Calculated properties

Q: What does PBEsol give for cubic Mg3Se4Zn (P-43m, no. 215)?
A: The hole effective mass (harmonic mean over directions) is 0.415 mₑ, the G_VRH is 17.22 GPa, the Young's modulus E in the Hill approximation is 46.50 GPa, the elastic constant C11 is 65.15 GPa and the elastic constant C12 is 44.89 GPa.